Q: What does HISS give for an N dangling bond (backed by two Si) with S in place of the N near the interface of nitrided SiO2 on Si(001) (depth in a-SiO2 = 2.0 Å, relative to interface 2) (remark: one site in one model; shallow levels aren't counted)?
A: The charge state stable for all Fermi levels in the Si band gap is 0.00 e.